r2SCAN gives rhombohedral sodium aluminum oxide Na2AlO2 [R-3m] a volume of 12.5 Å³ per atom.
r2SCAN predicts that orthorhombic Sb2SeTa7 [Pmm2] has a ΔH_f of -0.13 eV per atom.